Computed values

Calculations on an O atom (neighbours Ga at 1.84 Å (which has 4 O), In at 2.06 Å (5 O), In at 2.15 Å (4 O); 3.1 Å from the defect) at an O vacancy (charge +1; the missing O was bonded to 2 In and 1 Ga; nearest metals In at 2.0 Å, In at 2.2 Å, Ga at 2.8 Å, Zn at 3.8 Å and Zn at 4.0 Å) in low-density non-crystalline InGaZnO4 (mass density 5.53 g/cm³) with HSE06 on r2SCAN geometries (remark: a learned potential made the glass; this form is never the stable one in HSE06) yield a s contribution to the local spin moment in the PAW sphere of 0.009 electrons and an on-site p spin magnetisation within the PAW radius of 0.067 electrons.